Computed values

According to ωB97X-D3(BJ), gaseous LaCl2(OSiMe3)⁻ (doublet, anion of: dichloro(trimethylsiloxo)lanthanum) has an E$_{ZPE}$ of 3.169 eV. At the LAK on r2SCAN geometries level, an O atom (neighbours Zn at 1.92 Å (which has 4 O), Ga at 1.95 Å (4 O), In at 2.19 Å (5 O), In at 2.46 Å (6 O); 2.85 Å from the defect) at an O vacancy (charge 0; the missing O was bonded to 1 In and 2 Ga; nearest metals Ga at 1.6 Å, In at 1.7 Å, Ga at 2.2 Å, Zn at 2.9 Å and In at 3.1 Å) in amorphous oxide with a metal composition of In:Ga:Zn = 2:3:1 (remark: such values missed their lab check; a learned potential made the glass) shows a NQCC C_Q for ¹⁷O of -3.03 MHz and a quadrupole asymmetry parameter η of 0.45. At the optB88-vdW//rev-vdW-DF2 level, the reaction ZrCl4(g) + 5 [Al(CH3)2Cl]2(g) → ZrAl3(s) + 7 Al(CH3)Cl2(g) + 13 CH3(g) (remark: this method missed its lab check, putting depositions too far uphill) shows an electronic energy change of the reaction, ΔE of 30.06 eV, a free energy of reaction, ΔG$_r$, at 200 °C and a partial pressure of 1 bar for each gas of 18.59 eV, a free energy of reaction, ΔG$_r$, at 300 °C and a partial pressure of 1 bar for each gas of 16.51 eV and a free energy of reaction, ΔG$_r$, at 400 °C and a partial pressure of 1 bar for each gas of 14.46 eV. At the RPBE//rev-vdW-DF2 level, the reaction Al(C2H5)2(EtCp)* → Al(C2H5)2* + (EtCp)* on Al-terminated Ni2Al3(10-11) (remark: the top lies below the separated reactants or products) shows an energy of the activated complex relative to the reactant in the gas phase of -0.52 eV. At the rev-vdW-DF2 level, the surface step SiH$_3$CH$_3$* → CH$_3$* + SiH$_3$* on Si-terminated tetragonal WSi$_2$(112) with a preadsorbed N(CH$_3$)$_2$ coverage of 4.0 nm⁻² (1.24 nm² cell) (remark: the barrier may be too low, as DFT didn't follow the whole path) shows a d(C–Si) at the transition state for the bond being cleaved of 2.58 Å, an absolute value of the transition-state imaginary frequency, frozen slab of 487 cm^-1, a Q$_{ads}$^TS (Bader, net) of -0.34 e and a ZPE difference between transition state and initial state of -0.09 eV. At the HISS + one-dimensional multiphonon theory with HSE06 coupling level, Zn at the Hf position in HfO$_4$Si [I4$_1$/amd] (net spin 1 μB at charge -1 and 0 μB at charge -2) (remark: one charge is never the lowest (negative U); the carrier changes its orbital on the way; from an extrapolated curve; other routes probably dominate; such values missed their lab check badly, and real capture can be far faster) shows a direct non-radiative multiphonon capture cross-section for holes at 300 K, defect initially in charge state -2 of 3e-15 cm². At the r2SCAN+rVV10 level, the reaction O-H* + O-ZnEt* → (O)2Zn* + C2H6 (later ligand exchange; following O-H* + ZnEt2 → O-ZnEt* + C2H6; the grafted Zn is bonded to two O and one OH of the surface) on hydroxylated monoclinic HfO$_2$(001) surface bearing 7.6 bridging OH per nm² (1.06 nm² cell) (remark: charges from the smooth valence density) shows a net Bader charge of the reacting O at the TS of -1.27 e, a net Bader charge of the reacting H at the TS of 0.40 e, a net Bader charge of the reacting Zn at the TS of 1.18 e and a net Bader charge of the reacting C at the TS of -0.33 e. At the DFT-r2SCAN level, an O atom (neighbours Zn at 1.94 Å (which has 4 O), Ga at 1.98 Å (5 O), Zn at 2.08 Å (4 O), Ga at 2.15 Å (5 O); 2.52 Å from the defect) at an O vacancy (charge +2; the missing O was bonded to 1 In and 2 Zn; nearest metals Zn at 2.0 Å, In at 2.0 Å, Zn at 2.1 Å, Ga at 3.5 Å and In at 3.7 Å) in amorphous oxide with a metal composition of In:Ga:Zn = 1:2:1 (remark: not checked against measurements; a learned potential made the glass; includes a lasting rearrangement of the glass; without the cell's charged background, about 0.2 eV higher per unit of positive charge; with the core hole its sign may differ) shows a ΔE$_B$(O 1s, initial state) with respect to the pristine-film O average of 0.51 eV and an initial-state O 1s core-level shift (CLS) from the same atom's binding energy in the pristine structure of 0.89 eV. At the r2SCAN+rVV10 level, the etch step Cl2(g) → Cl (on a further Ge) + Cl (on the site's neighbour Ge), with the surface's Ge-Ge and Ge-Ge parted, and Ge-H formed (the first reaction of Cl2 near the Ge-Ge back bond of (*Ge)3GeH) on slab of Ge(111) whose top-layer atoms are each capped with one H (1.25 nm² cell) (remark: this method missed its lab check on barriers; a lower path may exist; another bond may react more easily) shows an E$_{act}$ (adsorbed reactants → TS) of 0.47 eV, a ΔE$_{TS}$ vs. isolated reactants of 0.17 eV, a reverse activation energy of 1.20 eV and a ΔE‡_overall (maximum of E$_j$ − E$_i$ with state j after state i) of 0.47 eV. At the RPBE ΔSCF on r2SCAN+rVV10 geometries level, a surface Al atom (bonded to 8 Al, and to Co of the adsorbate; 0.2 Å above the adsorbate-free surface's top heavy atom) beside the adsorbed product of the step CoCp2 → Co(C5H5)* + C5H5* on bare (111)-oriented aluminum surface (coverage 0.91 per nm²) (remark: its lab check passed, but had no case like this; the product may have lower forms) shows an Al 2p3/2 binding energy (referenced to the Fermi level, calibrated to one measured line) of 72.86 eV and an Al 2p3/2 binding energy shift relative to the substrate peak of 0.22 eV. According to harmonic transition-state theory on rev-vdW-DF2, the elementary step TaI$_2$* → TaI* + I* on the Al-terminated (110) surface of Al$_3$Ta at a preadsorbed Al coverage of 17.2 nm⁻² (1.4 nm² cell) (remark: this method missed its lab check on clean surfaces' barriers; the surface itself rearranges; an adsorbed state may be short-lived) has a log10(k$_f$/s⁻¹) at 200 °C of 9.3, a log10(k$_f$/s⁻¹) at 300 °C of 10.0 and a log10(k$_f$/s⁻¹) at 400 °C of 10.4. At the optB88-vdW//rev-vdW-DF2 level, CH$_3$ on Al/Rh-terminated RhAl(110) with 5.9 preadsorbed P atoms/nm² (1.01 nm² cell) (remark: the same calculation in rev-vdW-DF2 missed its lab check on clean surfaces) shows an E$_{ad}$ (negative = bound) of -2.52 eV and an adsorption energy relative to that on the clean surface (positive = destabilized) of -0.69 eV. At the RPBE on r2SCAN+rVV10 geometries level, the short-circuited Mo(110)/Pca2_1-ZrO$_2$(001)/Mo(110) heterostructure (8 cation planes thick, bcc Mo strained to fit the film, abrupt single-domain model, polarization counted from cubic fluorite, with 1/2 O added and 1/2 H added for each outermost cation at its top interface) (remark: not checked against measurements) shows a change in mean electron barrier of both interfaces on polarization reversal (P$_{up}$ − P$_{down}$) of 0.06 eV and an areal energy difference ΔE/A (polarised up minus polarised down) of -0.07 J m⁻². According to binary-encounter-Bethe (BEB) theory on G0W0 levels//ωB97X-D3(BJ), gaseous VCl3(NMe2) (name: trichloro(dimethylamido)vanadium) (remark: not checked against measurements) has a k$_{iz}$ (Maxwellian, T$_e$ = 2 eV) of 4.5e-16 m³/s, a k$_{iz}$ (Maxwellian, T$_e$ = 3 eV) of 4.1e-15 m³/s, a k$_{iz}$ (Maxwellian, T$_e$ = 5 eV) of 2.8e-14 m³/s and a k$_{iz}$ (Maxwellian, T$_e$ = 10 eV) of 1.5e-13 m³/s. At the r2SCAN ΔSCF level, the nearest metal to an H on metal at an O vacancy holding two H (charge +2) in a-InZnO (In:Zn = 5:1) (remark: not checked against measurements; a learned potential made the glass; some sites include a lasting rearrangement of the glass) shows a 1σ scatter in ΔE$_B$(In 3d) over 4 sites where the atom is In of 0.21 eV. At the PBEsol ΔSCF on r2SCAN+rVV10 geometries level, a surface O atom (bonded to Ru, and to Si of the adsorbate; 0.9 Å above the adsorbate-free surface's top heavy atom) beside intact adsorbed SiH2 on Ru(0001), with a quarter layer of O in hcp hollows (2×2) (coverage 0.99 per nm²) (remark: its lab check passed, but had no case like this; a bond of the surface opens) shows an O 1s binding energy (referenced to the Fermi level, calibrated to one measured line) of 529.21 eV. According to HISS, Ca at the Ga position complexed with a Ga vacancy in beta-Ga$_2$O$_3$ (on the Ga site with 4 O neighbours at a mean 1.84 Å and the Ga site with 6 O neighbours at a mean 2.00 Å, net spin 2 μB at charge 0 and 1 μB at charge -1) (remark: the same atoms are lower as another defect; the host also self-traps holes; from an extrapolated curve; such barriers missed their lab check, and real ones can be far lower) has a ΔE$_b$ for hole capture, q = -1 (classical, from potential energy curves along the configuration coordinate) of 0.21 eV. According to DFT-HSE06, substitutional Au complexed with substitutional Sb in Si (charge -1, spin 1/2, about Cs symmetry, nucleus: Au with 3 Si at 2.35 to 2.37 Å and 1 Sb at 2.64 Å, part of the defect and with the most spin) (remark: transition-metal guests' couplings missed their lab check; the orbital term is left out, and may be large) has a smallest-magnitude principal value of the ¹⁹⁷Au hyperfine tensor of -0.79 MHz, a principal component of the ¹⁹⁷Au HFC tensor with the middle absolute value of -57.6 MHz, a ¹⁹⁷Au principal hyperfine coupling constant of largest magnitude of -66.1 MHz and a ¹⁹⁷Au isotropic hyperfine coupling from core spin polarization of -5.44 MHz. According to HSE06-D3(BJ)//r2SCAN+rVV10 with a ωB97M-V cluster correction, the etch step (*CH2)SiF3 + HF(g) + H2O(g) → *CH3 + H2O(g) + SiF4(g) (HF breaking the last Si-C back bond, with H2O as the proton's relay) on (101) surface of α-cristobalite SiO$_2$ with a single-silanol density of 4.9 nm⁻² (1.63 nm² cell) (remark: r2SCAN+rVV10 missed its lab check on barriers) has an E$_{act}$ (adsorbed reactants → TS) of 1.90 eV, a ΔE$_{TS}$ vs. isolated reactants of 0.57 eV and a reverse barrier from the adsorbed products of 2.25 eV. At the DFT-HSE06 level, N_O defect near the interface between amorphous HfO$_2$ and the amorphous InGaZn$_4$O$_7$ beneath it (5.5 Å into the amorphous HfO2 from interface 2, at a site bonded to 4 Hf) (remark: one site in one model) shows a spin-only total magnetic moment of the supercell, charge state +1 of 0.00 Bohr magnetons, a distance from the N atom to its nearest bonded neighbor, O, in the +1 charge state of 1.482 Å and an intrinsic atomic orbital (IAO) partial charge of N in charge state +1 of -0.56 e. At the harmonic transition-state theory on rev-vdW-DF2 level, the reaction CH* → C* + H* on Sc/Si-terminated ScSi(010) (axes c < a < b) (remark: this method missed its lab check on barriers) shows a log10(k$_f$/s⁻¹) at 200 °C of 0.9, a log10(k$_f$/s⁻¹) at 300 °C of 3.0, a log10(k$_f$/s⁻¹) at 400 °C of 4.5 and a 300 °C reverse rate constant per site at unit coverages, log10(k/s⁻¹) of 7.1. At the r2SCAN-D4//ωB97X-D3(BJ) level, the reactant adduct of the vapor-phase abstraction step Nb(CH$_3$)$_3$Cl$_2$ + OH → Nb(CH$_2$)(CH$_3$)$_2$Cl$_2$ + H$_2$O (doublet) (remark: not checked against measurements) shows a ΔH_298 with respect to the isolated reactants of -72.2 kJ mol⁻¹. At the DFT-r2SCAN level, a Zn atom (bonded to 4 O; 3.30 Å from the defect) at an O vacancy (charge 0; the missing O was bonded to 1 In and 2 Ga; nearest metals Ga at 1.3 Å, In at 1.9 Å, Ga at 2.0 Å, Zn at 3.3 Å and Ga at 3.4 Å) in amorphous oxide with a metal composition of In:Ga:Zn = 1:4:1 (remark: such values missed their lab check; a learned potential made the glass) shows a ⁶⁷Zn quadrupolar coupling constant C_Q of -25.5 MHz and a quadrupole asymmetry parameter η of 0.47. According to ωB97M-V/SMD//B3LYP-D4 with 12 explicit outer waters, [Mg(H$_2$O)$_6$]²⁺(aq) + C$_{10}$H$_{12}$N$_2$O$_8$⁴⁻(aq) ⇌ [Mg(C$_{10}$H$_{12}$N$_2$O$_8$)(H$_2$O)]²⁻(aq) + 5 H$_2$O (ligand, in any protonation state: ethylenediaminetetraacetate) (remark: this method missed its lab check; the method's mean absolute error on like measurements is 2.5 log units) has a lg K for complex formation at 25 °C of 26.0 and a standard Gibbs energy of reaction (Δ$_r$G°) at 25 °C of -148.7 kJ mol⁻¹.